r2SCAN molecular dynamics run on BN (boron nitride), primary knock-on nitrogen atom, hexagonal BN structure, bonded to 3 B, 192-atom cell at 0 K, at r2SCAN+rVV10's lattice, kicked about 3° off [0001], 88° from pointing at a bonded neighbour, on a line that passes 0.2 Å from the B atom 3.2 Å ahead, one trajectory after a recoil of 32.6 eV finished: PKA displacement magnitude Δr(t = 25.64 fs) = 2.33 Å, PKA displacement magnitude Δr(t = 39.73 fs) = 2.58 Å, PKA displacement magnitude Δr(t = 58.74 fs) = 2.97 Å, PKA displacement magnitude Δr(t = 87.69 fs) = 2.76 Å, PKA displacement magnitude Δr(t = 132.08 fs) = 2.31 Å, PKA displacement magnitude Δr(t = 195.69 fs) = 2.69 Å
r2SCAN molecular dynamics run on InGaZnO4, recoiling O atom, layered, Ga/Zn-ordered structure, axes b < a < c, bonded to 2 Ga and 2 Zn, 182-atom cell at 0 K, kicked along [0.73 1 0.09], 38° from pointing at a bonded neighbour, on a line that passes 0.5 Å from the O atom 3.2 Å ahead, one trajectory after a recoil of 15.7 eV (remark: may be off, as a trajectory didn't conserve energy well) finished: PKA displacement magnitude Δr(t = 2.45 fs) = 0.33 Å, PKA displacement magnitude Δr(t = 4.09 fs) = 0.54 Å, PKA displacement magnitude Δr(t = 5.77 fs) = 0.74 Å, PKA displacement magnitude Δr(t = 8.52 fs) = 1.01 Å, PKA displacement magnitude Δr(t = 12.66 fs) = 1.39 Å, PKA displacement magnitude Δr(t = 19.04 fs) = 1.94 Å
r2SCAN molecular dynamics run on Si₂N₂O (disilicon dinitride oxide), primary knock-on oxygen atom, sinoite-type, c < b < a setting, 2-coordinated by Si, 200-atom cell, T = 0 K, PKA direction ~3° from [100], 18° from the closest bond direction, passing 0.5 Å from the Si atom 1.6 Å ahead, one run, E_PKA = 35.7 eV finished: PKA displacement magnitude Δr(t = 27.63 fs) = 2.15 Å, PKA displacement magnitude Δr(t = 42.29 fs) = 3.05 Å, PKA displacement magnitude Δr(t = 62.03 fs) = 3.43 Å, PKA displacement magnitude Δr(t = 93.98 fs) = 3.98 Å, PKA displacement magnitude Δr(t = 139.11 fs) = 3.42 Å, PKA displacement magnitude Δr(t = 208.19 fs) = 2.80 Å
r2SCAN molecular dynamics run on SiC (silicon carbide) (P6₃mc), primary knock-on carbon atom, 4H polytype, PKA on one of the inequivalent sites with 4 Si nearest neighbors, 192-atom supercell at 0 K, recoil along [0.45 0.55 -1 0.12], 26° from the direction to a bonded neighbor, impact parameter 0.8 Å with the C atom 3.0 Å ahead, single trajectory at a PKA energy of 51.4 eV finished: PKA displacement magnitude Δr(t = 23.72 fs) = 2.81 Å, PKA displacement magnitude Δr(t = 36.68 fs) = 2.90 Å, PKA displacement magnitude Δr(t = 54.31 fs) = 2.95 Å, PKA displacement magnitude Δr(t = 81.62 fs) = 3.34 Å, PKA displacement magnitude Δr(t = 122.4 fs) = 3.11 Å, PKA displacement magnitude Δr(t = 181.43 fs) = 2.84 Å